According to a mean-field microkinetic model on optB88-vdW//rev-vdW-DF2 (worse than guessing on published processes), thermal atomic layer deposition of TiSi2 on the Si-terminated C49-TiSi2(021) surface, indexed with a < c < b, from Ti(CH3CH(CH3)O)4 followed by Si2H6 (doses: 10 Pa for 2 s then 100 Pa for 10 s, with 5 s purges) (remark: this model missed its lab check; growth from the precursor alone may be false; the model has no sink for the precursor's carbon, so any that stays limits growth; no growth of TiSi2, with solid SiC favoured; that may be false, as this functional puts deposition too far uphill) has a net Si atom uptake per ALD cycle at 400 °C of 0.00 atoms/nm² and a net Ti atom uptake per ALD cycle at 400 °C of 0.00 atoms/nm².